DFT results

We ran r2SCAN on the titanium–oxygen pair, where titanium replaces aluminum and oxygen is displaced from the center of a vacant nickel site, in cubic AlNi in Pm-3m, cubic (CsCl-type structure, 108-site supercell) and found that its Ti-O distance (in the most stable configuration found) is 1.97 Å.
We ran ωB97X-D3(BJ) on the gas-phase protolysis TiCpCl3 + HCOOH → Ti(HCOO)Cl3 + CpH and found that its Ti-O distance (new bond in the first product) is 2.00 Å, its Ti-O Mayer bond order (new bond in the first product) is 1.17, its Hirshfeld charge on the Ti in the first product is 0.47 e, its H-C distance (new bond in the second product) is 1.11 Å and its H-C Mayer bond order (new bond in the second product) is 0.92.
We ran B3LYP-D4/C-PCM on TS2 for Ti–O cleavage in Ti(OH)3-OTi(OH)3 (TiO2 cluster model) by Cl⁻ in water (3 further explicit waters, etchant at 1 mol/L, a path on which the metal first binds the new group; at this point: Ti-O breaks) and found that its Ti-O distance (bond to the leaving group) is 3.113 Å and its magnitude of the imaginary frequency is 48 cm-1.